r²SCAN run on Zr6PtSi2 (space group P-62m) finished: abs. cross section per particle volume (small sphere in water, 400–700 nm) = 15 μm²/μm³, abs. cross section per particle volume (small sphere in water, 700–1350 nm) = 4.8 μm²/μm³
r²SCAN run on PdAu5Zn2 (space group Pbam) finished: abs. cross section per particle volume (small sphere in water, 400–700 nm) = 21 μm²/μm³, abs. cross section per particle volume (small sphere in water, 700–1350 nm) = 3.6 μm²/μm³
r²SCAN run on SmNiSi3 (space group Cmmm) finished: abs. cross section per particle volume (small sphere in water, 400–700 nm) = 12 μm²/μm³, abs. cross section per particle volume (small sphere in water, 700–1350 nm) = 5.4 μm²/μm³
r²SCAN run on Mg3Ag2Ga (space group P4/mmm) finished: abs. cross section per particle volume (small sphere in water, 400–700 nm) = 9.6 μm²/μm³, abs. cross section per particle volume (small sphere in water, 700–1350 nm) = 2.3 μm²/μm³
r²SCAN run on MoFe2Ni (space group I-4m2) finished: abs. cross section per particle volume (small sphere in water, 400–700 nm) = 7.1 μm²/μm³, abs. cross section per particle volume (small sphere in water, 700–1350 nm) = 3.4 μm²/μm³
r²SCAN run on Sr2Pt3Cu (space group R-3m) finished: abs. cross section per particle volume (small sphere in water, 400–700 nm) = 19 μm²/μm³, abs. cross section per particle volume (small sphere in water, 700–1350 nm) = 5.6 μm²/μm³
r²SCAN run on ZrRhIn (space group P-62m) finished: abs. cross section per particle volume (small sphere in water, 400–700 nm) = 11 μm²/μm³, abs. cross section per particle volume (small sphere in water, 700–1350 nm) = 5.1 μm²/μm³
r2SCAN+rVV10 run on Sb2Se (space group P21/m) finished: abs. cross section per particle volume (small sphere in water, 400–700 nm) = 9.8 μm²/μm³, abs. cross section per particle volume (small sphere in water, 700–1350 nm) = 2.8 μm²/μm³
r²SCAN run on Sr3Al5 (space group P63/mmc) finished: abs. cross section per particle volume (small sphere in water, 400–700 nm) = 17 μm²/μm³, abs. cross section per particle volume (small sphere in water, 700–1350 nm) = 6.0 μm²/μm³
r²SCAN run on Hf3Ti4As4 (space group Immm) finished: abs. cross section per particle volume (small sphere in water, 400–700 nm) = 15 μm²/μm³, abs. cross section per particle volume (small sphere in water, 700–1350 nm) = 4.7 μm²/μm³
r2SCAN+rVV10 run on NiZr2Se6 (space group C2/m) finished: abs. cross section per particle volume (small sphere in water, 400–700 nm) = 11 μm²/μm³, abs. cross section per particle volume (small sphere in water, 700–1350 nm) = 6.6 μm²/μm³
r²SCAN run on PdRhIrS4 (space group Imma) finished: abs. cross section per particle volume (small sphere in water, 400–700 nm) = 13 μm²/μm³, abs. cross section per particle volume (small sphere in water, 700–1350 nm) = 8.8 μm²/μm³
r²SCAN run on La2YPt4Ga3 (space group P-4m2) finished: abs. cross section per particle volume (small sphere in water, 400–700 nm) = 21 μm²/μm³, abs. cross section per particle volume (small sphere in water, 700–1350 nm) = 7.0 μm²/μm³
r2SCAN+rVV10 run on Ta2PtSe6 (space group C2/m) finished: abs. cross section per particle volume (small sphere in water, 400–700 nm) = 7.8 μm²/μm³, abs. cross section per particle volume (small sphere in water, 700–1350 nm) = 4.9 μm²/μm³
r²SCAN run on Sc3CSb (space group Pm-3m) finished: abs. cross section per particle volume (small sphere in water, 400–700 nm) = 16 μm²/μm³, abs. cross section per particle volume (small sphere in water, 700–1350 nm) = 8.7 μm²/μm³
r²SCAN run on La2Ni3AuAs4 (space group P-4m2) finished: abs. cross section per particle volume (small sphere in water, 400–700 nm) = 16 μm²/μm³, abs. cross section per particle volume (small sphere in water, 700–1350 nm) = 6.8 μm²/μm³